Calculated properties

[r²SCAN ΔSCF] wurtzite ZnO (P63mc), Mg on Zn's site next to interstitial Li, charge +1, atom: Li with 3 O at 1.92 to 1.93 Å and 6 Zn at 2.39 to 2.48 Å, part of the defect (remark: such values missed their lab check, which had only other elements): Li 1s core-level binding energy shift relative to substitutional Li on the Zn site in charge state -1 = 2.65 eV, Li 1s BE shift due to initial-state effects, relative to the Li-on-Zn defect at q = -1 = 3.03 eV, final-state relaxation contribution to the Li 1s BE shift (reference: Li on the Zn sublattice at charge -1) = -0.38 eV